Crystal  Symmetry  Method  V/N [Å^3/atom]
Mg3Hg2Se5  R3m  PET-OMAD-S (machine-learned potential)  27.2
Zn3Rh2Ni  P4/mmm, no. 123  SevenNet-0 (machine-learned potential)  13.5